Simulation summary

Calculations on Pd(0001) surface (R-3m) (20.4 Å thick film) with r2SCAN yield a vacuum work function of 5.25 eV. Experimentally, Pd (Fm-3m) has a work function of 5.12 eV (given as chemical potential of solid metal).

Calculations on LaZnAl(110) surface (C2/m) (11.8 Å thick film) with PBEsol yield a vacuum work function of 3.20 eV.

With TM, we obtain for Pd3CuGa2(110) surface (P4/mmm) (8.9 Å thick film) a vacuum work function of 4.79 eV.

With PBEsol, we obtain for the (11-20) surface of Ta2AlC MAX phase (P63/mmc) (6.1 Å film) a vacuum work function of 3.85 eV.

With PBEsol, we obtain for CaAl4(100) surface (I4/mmm) (8.6 Å thick film) a vacuum work function of 3.95 eV.

With HISS, we obtain for MoCo3Si5(11-20) surface (P3m1) (7.5 Å thick film) a vacuum work function of 4.94 eV.

With r2SCAN, we obtain for SrCuO2(100) surface (Cmcm) (5.4 Å thick film) a vacuum work function of 2.97 eV.

Calculations on the (110) surface of BaCa2Au2 (Cmc21) (8.3 Å film) with PBEsol yield a vacuum work function of 2.60 eV.

With r2SCAN+rVV10, we obtain for a free-standing 2D crystal of Nb2TiSe6 a vacuum work function of 5.18 eV.

Calculations on Ag2CuSnTe4(100) surface (I-42m) (9.2 Å thick film) with r2SCAN yield a vacuum work function of 5.00 eV.

With PBEsol, we obtain for the (110) surface of Rh4Co (I4/m) (8.3 Å film) a vacuum work function of 4.81 eV.

Calculations on MoRh2Cu(100) surface (I4/mmm) (5.8 Å thick film) with r2SCAN yield a vacuum work function of 4.80 eV.

With WC, we obtain for the (100) surface of Ag2GaAl6 (C2/m) (16.9 Å film) a vacuum work function of 4.06 eV.

Calculations on V2WFe(110) surface (Fm-3m) (10.4 Å thick film) with LDA yield a vacuum work function of 5.05 eV.

Calculations on Au6Ag5Cu(001) surface (Immm) (18.2 Å thick film) with r2SCAN yield a vacuum work function of 4.65 eV.

Calculations on Ti5As2S(010) surface (Pbam) (15.1 Å thick film) with r2SCAN yield a vacuum work function of 3.70 eV.

With PBEsol, we obtain for orthorhombic perovskite CaVO3(100) surface (8.0 Å thick film) (remark: doubtful) a vacuum work function of 3.74 eV.

Calculations on Nb5Te4(101) surface (I4/m) (6.8 Å thick film) with PBEsol yield a vacuum work function of 3.93 eV.

With PBEsol, we obtain for the (100) surface of La2Ni4P3 (I-4m2) (3.9 Å film) a vacuum work function of 3.82 eV.

With PBEsol, we obtain for MgLaSn(100) surface (P4/nmm) (13.8 Å thick film) a vacuum work function of 3.45 eV.

With HSE06, we obtain for Sr3IrN3(0001) surface (P63/m) (13.1 Å thick film) a vacuum work function of 2.91 eV.

With HSE06, we obtain for a (110) surface slab of Co2ZnSi (thickness t ≈ 11 Å (ordered-cell indices)) a vacuum work function of 4.67 eV.

Calculations on delta-Pd2Al3(11-20) surface (6.3 Å thick film) with HSE06 yield a vacuum work function of 4.59 eV.

Calculations on Nb3Au2(110) surface (I4/mmm) (7.2 Å thick film) with HISS yield a vacuum work function of 4.71 eV.

Calculations on a (10-11) film of Mg2LaAs2 (about 10 Å thick (on the ordered crystal's own axes), with Bi for the outermost As) with HISS yield a vacuum work function of 4.60 eV.

Calculations on PdPtGe(10-10) surface (P63mc) (3.5 Å thick film) with r2SCAN (remark: doubtful) yield a vacuum work function of 4.85 eV.

With LDA+SOC, we obtain for the (100) surface of CeRh2Ge2 (I4/mmm) (8.2 Å film) (remark: doubtful) a vacuum work function of 4.36 eV.

With PBEsol, we obtain for HfAgCuIn(110) surface (F-43m) (11.5 Å thick film) a vacuum work function of 4.60 eV.

With r2SCAN, we obtain for FeCr2Se4(010) surface (C2/m) (5.4 Å thick film) a vacuum work function of 5.35 eV.

Calculations on phosphorus substituting for tellurium (PTe) (site 2 of 3) in a sheet of Hf2TaS3Te3 (1/9 substitution) with PBEsol yield a vacuum work function of 4.75 eV.

Calculations on La2AuZnSi2(11-20) surface (P-6m2) (6.4 Å thick film) with HSE06 yield a vacuum work function of 3.71 eV.

Calculations on Pu2Pt(001) surface (Pnma) (9.2 Å thick film) with PBEsol yield a vacuum work function of 3.07 eV.